Calculated properties

At the GGA-PBEsol level, Sr2BiTaO6 (#14) shows a ΔHf of -2.51 eV/atom.
According to MACE-MPA-0 (machine-learned potential), WMn (Cmmm) has a ΔHf of 0.10 eV/atom.
According to GGA-PBEsol, ordered Hf0.5Ti0.5N (#59) has a ΔHf of -1.80 eV/atom.
At the GGA-PBEsol level, CdHgBe2S4 (#156) shows a ΔHf of -0.62 eV/atom.